compound, space group, system, method, result
chromium aluminium carbide, R3m, "vanadium-on-chromium substitution (site 2 of 2), on 1 of 14 sublattice sites", HSE06, substitution energy E_sub -1.83 eV
SrNbO3 (11-20), R-3c, slab thickness = 8.5 Å, r2SCAN, vacuum work function 2.68 eV